Q: What does r2SCAN meta-GGA give for Mo₂RuCu (space group No. 99)?
A: The V/N is 14.2 Å3/atom.

Task: estimate the PET-MAD-S 1.6 (machine-learned potential) result for CdPdAu₆ (space group No. 139).
Answer: V/N 17.5 Å3/atom

Q: What does HSE06 hybrid DFT give for ZrSiNbN₃ (space group No. 156)?
A: The V/N is 9.9 Å3/atom.

Task: estimate the DFT-LDA result for Mg₂NH (space group No. 166).
Answer: V/N 10.6 Å3/atom

Task: estimate the HSE06+D3(BJ) result for WReS₃Se (space group No. 156).
Answer: V/N 17.0 Å3/atom

Task: estimate the PET-OMAD-S+D3(BJ) (machine-learned potential) result for Li₂TiI₆ (space group No. 148).
Answer: V/N 28.2 Å3/atom

Q: What does DFT (PBEsol) give for Pt5GeSi3 (space group Amm2)?
A: The V/N is 15.3 Å3/atom.

Q: What does HSE06 hybrid DFT give for Ti8ZnCd (space group Cmmm)?
A: The V/N is 17.2 Å3/atom.